DFT results

formula  case  functional  remark  result
F/a-SiO2 at 4.1 F atoms nm⁻²  N atom (bonded to 3 C; one of 2 alike) of intact adsorbed 1,3-dimethylimidazol-2-ylidene, at a coverage of 0.69/nm²  r2SCAN ΔSCF on r2SCAN+rVV10 geometries  its lab check passed, but had no case like this; one small patch, and a learned potential made the glass; the surface is metastable, as it has a lower form  N 1s BE (vs. E_vac of the adsorbate-free surface, one-point calibration to experiment) 407.28 eV
bare β-Si3N4 (0001) surface  surface N atom (bonded to H and 2 Si; 0.3 Å below the adsorbate-free surface's top heavy atom) beside reacted SiH(NMe2)3 (split into C6H18N3Si (on N and Si) and H (on N)), at a coverage of 0.67/nm²  HSE06 ΔSCF on r2SCAN+rVV10 geometries  its lab check passed, but had no case like this; the surface is metastable, as it has a lower form; other products may be lower  N 1s BE (vs. E_vac of the adsorbate-free surface, one-point calibration to experiment) 403.60 eV; N 1s core-level shift with respect to the substrate line 0.95 eV